We ran PET-OMat-S (machine-learned potential) on orthorhombic TaNb3As2Bi2 (Pmm2, no. 25) and found that its average volume per atom is 20.6 Å³/atom.

When hexagonal In2GaAlO6 (indium gallium aluminum oxide) (P-6m2, no. 187) is calculated with PET-OMAD-S (machine-learned potential), the average volume per atom is 11.3 Å³/atom.

When hexagonal hafnium(IV) carbide (P6_3/mmc, no. 194) (optimized from the NiAs prototype) is calculated with DFT (PBEsol), the average volume per atom is 12.9 Å³/atom.

When rhombohedral HgZnSeTe (R3m, no. 160) ((0001) in-plane biaxial strain of +1.2%) is calculated with Stillinger-Weber (force field), the average volume per atom is 28.6 Å³/atom.